Q: What does r2SCAN meta-GGA give for an O atom (bonded to 2 In and 1 Ga; to 2 In and 2 Ga without the defect; 3.57 Å from the defect) at interstitial H (charge +1; as a hydroxyl; nearest metals In at 2.5 Å, In at 2.8 Å, In at 2.9 Å, In at 3.1 Å and In at 3.1 Å) in amorphous phase of In-Ga-Zn-O with 3:1:1 cation stoichiometry (remark: not checked against measurements; a learned potential made the glass; without the cell's charged background, about 0.2 eV higher per unit of positive charge; with the core hole its sign may differ)?
A: The initial-state O 1s binding-energy shift (relative to its element's mean in the defect-free film) is -0.26 eV and the initial-state O 1s binding-energy shift (relative to the same atom without the defect) is -0.22 eV.

Q: What does rev-vdW-DF2 give for CH3C(CH2)CH2(ads) → CH3C(CH)CH2(ads) + H(ads) on IrAl(110) with mixed Al/Ir termination (remark: not checked against measurements)?
A: The reaction energy (each species adsorbed separately) is 0.10 eV.

Task: estimate the r2SCAN meta-GGA result for the non-dissociated screw dislocation in C1 Si1 [F-43m, no. 216] (b = 1/2⟨110⟩, line direction ⟨110⟩, lowest-energy core found, periodic dislocation dipole, core separation 15 Å) (remark: not checked against measurements).
Answer: prelogarithmic elastic factor 0.899 eV/Å and excess volume per unit length 2.3 Å³/Å

Q: What does r2SCAN+rVV10 give for 5-atom Ni cluster on clean W2N(001) in the tetragonal β-Mo2N structure type (putative global minimum, unreacted with the surface) (remark: this method missed its lab check; rests on an intact structure that is metastable against reacting with the surface; the slab's magnetism may be an artefact; the surface is metastable, as it has a lower form)?
A: The binding energy per atom against isolated adatoms (positive if bound) is 0.13 eV, the energy to detach one atom as an isolated adatom is 0.58 eV, the energy per atom relative to the bulk metal is 0.22 eV, the binding energy per atom against free atoms (positive if bound) is 4.62 eV and the energy to split into adsorbed clusters of 3 and 2 atoms is 0.80 eV.

Q: What does HSE06 hybrid DFT give for carbon replacing tungsten in O3 W1 [P21/c, no. 14] (remark: the host's gap is unsure)?
A: The transition level above valence band (+2/-2) is 1.80 eV and the transition level below conduction band (+2/-2) is 1.31 eV.

Task: estimate the RPBE on r2SCAN geometries result for Re on Cu's site at the extrinsic stacking fault on (111) in Cu [Fm-3m] (remark: not checked against measurements).
Answer: segregation energy (on the site nearest the fault plane, negative if bound) 0.029 eV and segregation energy (on the lowest site near the fault, negative if bound) 0.009 eV

Task: estimate the HSE06 on r2SCAN+rVV10 geometries result for wurtzite GaN with 33.3% In on the cation sublattice (zero stress, one Ga32In16N48 special quasirandom structure (SQS)) (remark: this method missed its lab check).
Answer: calculated band gap (counting any defect levels) 2.11 eV

Task: estimate the transition-state theory on rev-vdW-DF2//r2SCAN+rVV10 result for the reaction MoOF4 → MoF4* + O* at a full inhibitor layer of acetic acid (bound by AcOH → C2H3O2* + ½ H2; 7.4 per nm²) on clean W(110) (surface cell area 1.48 nm², p = 10 Pa) (remark: not checked against measurements; each molecule is taken to wait as the bound ion; from a constrained structure, not a true saddle; the inhibitors move aside, over an unknown barrier; with estimated vibrations).
Answer: log10 of the reverse rate constant in s⁻¹ (400 °C) -3.7

Task: estimate the rev-vdW-DF2 result for the Si-terminated (021) surface of C49-TiSi2 containing one B-on-Ti point defect at a depth of 4.5 Å (axes a < c < b, B relaxes off the site) (remark: this method missed its lab check on pure metals; the real surface would probably be partly covered by its own adatoms; a host atom moved far off its site).
Answer: substitution energy (B taken from gaseous BH3 minus 3/2 H2, Ti returned to solid Ti) 3.03 eV

Task: estimate the r2SCAN+rVV10 result for a 3-atom Ni cluster adsorbed on H-passivated Si(100)-2×1, one H bonded to every dimer atom (most stable structure found, including reactions with the surface) (remark: this method missed its lab check; an atom lies within the surface; it reacts with the surface, and a lower structure may well be missing).
Answer: binding energy per atom against isolated adatoms (positive if bound) -0.13 eV, energy per atom relative to the bulk metal 0.80 eV and binding energy per atom against free atoms (positive if bound) 4.05 eV

Q: What does r2SCAN ΔSCF on r2SCAN+rVV10 geometries give for a surface Mo atom (bonded to 2 O and 10 Mo, and to O of the adsorbate; 1.1 Å below the adsorbate-free surface's top heavy atom) beside intact adsorbed CO2 on Mo(110) with one threefold-site O atom per two top-layer Mo atoms (2×1 periodicity) (0.89 nm⁻² coverage)?
A: The core-level Mo 3d5/2 binding energy (from the Fermi level, calibrated to one measured line) is 228.45 eV, the core-level Mo 3d5/2 binding-energy shift (relative to the substrate's own line) is 0.55 eV, the initial-state part of the Mo 3d5/2 shift (relative to the substrate's own line) is 0.66 eV and the final-state (screening) part of the Mo 3d5/2 shift (relative to the substrate's own line) is -0.11 eV.

Task: estimate the RPBE on rescaled PBEsol geometries result for a freestanding nanowire (growth direction [110], diameter 1.95 nm) of Pt [Fm-3m, no. 225] (55 atoms/cell, 300 K, I ∥ wire axis) (remark: not checked against measurements; the k-mesh may miscount a channel).
Answer: ballistic conductance (Fermi level shifted by -0.2 eV) 53.2 G₀, ballistic conductance (Fermi level shifted by -0.1 eV) 51.9 G₀, ballistic conductance (Fermi level shifted by +0.1 eV) 44.8 G₀ and ballistic conductance (Fermi level shifted by +0.2 eV) 41.2 G₀